Simulation summary

Q: What does optB88-vdW give for Ir2PtNi in P4/mmm (remark: doubtful: it includes the strain energy of another functional's geometry)?
A: The energy difference ΔE with respect to the I-4m2 phase is 69.46 meV atom⁻¹.

Q: What does r²SCAN give for FeCo2Rh in C2/m (remark: doubtful: it includes the strain energy of another functional's geometry)?
A: The energy difference ΔE with respect to the I-4m2 phase is 13.20 meV atom⁻¹.